According to PBE0, MgCdO2 (R-3m) has a calculated energy gap of 3.56 eV.
According to rVV10, BiSbOS2 (P4/nmm) has a directionally averaged hole effective mass (harmonic mean) of 0.077 m₀.
At the r²SCAN level, SrCdZn2Sn (Imm2) shows a resistivity ρ at 300 K of 23.3 μΩ cm.
At the PET-OMAD-S (machine-learned potential) level, Ag2 Cu2 Mg1 Sr1 (P-3m1, No. 164) shows a lowest ω_opt(Γ) (< 0 if imaginary) of 60.08 cm⁻¹.